Q: What does binary-encounter-Bethe (BEB) theory on G0W0 levels//ωB97X-D3(BJ) give for gaseous BCl(OEt) (name: chloro(ethoxo)boron) (remark: not checked against measurements)?
A: The total EI cross section (70 eV) is 12.4 Å², the total EI cross section (100 eV) is 12.1 Å², the total EI cross section (200 eV) is 9.66 Å², the total EI cross section (500 eV) is 5.68 Å² and the total EI cross section (1000 eV) is 3.45 Å².

Q: What does DFT-r2SCAN give for Bi at an Ru site in a-Ru37Ta37N26 (averaged over sites) (remark: not checked against measurements; a learned potential made the glass; only 2 sites gave a value)?
A: The substitution energy relative to bulk Bi and bulk Ru is 1.93 eV.